Simulation summary

compound	symmetry	functional	result
SrLa2InN	P4/mmm	DFT (PBEsol)	elastic stiffness c33 104.4 GPa; elastic stiffness c44 37.28 GPa; unscreened plasma energy averaged over polarisation directions 2.502 eV; c-axis Drude plasma frequency 2.533 eV; orientationally averaged ρλ figure of merit 26.53 10⁻¹⁶ Ω m²; ab-plane ρ × λ 27.32 10⁻¹⁶ Ω m²
Nb2FeZn3	R-3m	DFT (PBEsol)	elastic stiffness c33 278.5 GPa; elastic stiffness c44 99.02 GPa; highest Γ-point phonon frequency of the simulation cell 373.3 cm⁻¹; largest local magnetic moment (spin contribution) 1.673 Bohr magnetons; polycrystalline Poisson's ratio ν (Hill average) 0.271; longitudinal wave velocity of the polycrystalline aggregate 5.702 km/s